First-principles data

NaTlBa₂Br₆ [R3] was studied in r2SCAN+rVV10, where its electron effective mass equals 1.40 m_e.
BaSrCa₂In₂ [P-3m1] was studied in r2SCAN meta-GGA, where its unscreened Drude plasma frequency ħω_p equals 2.09 eV, its lowest principal unscreened plasma frequency equals 1.99 eV, its lowest-energy plasmon equals 9.72 eV, its plasmonic FOM (−Re ε/Im ε) at 633 nm equals 0.40, its αs (opaque sample) equals 48 % and its visible light transmittance of a 10 nm film equals 42 %.
Sr₂CoRu₃Si₄ [P-4m2] was studied in r2SCAN meta-GGA, where its 11 component of the elastic stiffness tensor in Voigt notation equals 218 GPa, its 12 component of the elastic stiffness tensor in Voigt notation equals 79.3 GPa, its 13 component of the elastic stiffness tensor in Voigt notation equals 40.7 GPa, its 33 component of the elastic stiffness tensor in Voigt notation equals 85.2 GPa, its 44 component of the elastic stiffness tensor in Voigt notation equals 68.5 GPa and its 66 component of the elastic stiffness tensor in Voigt notation equals 99.6 GPa.
Within r2SCAN meta-GGA, AgSbS₂ [Pnma] is found to have a mh* (∥ c) of 1.2 m_e, a hole mass along the b-axis of 1.9 m_e and an a-axis hole effective mass of 4.8 m_e.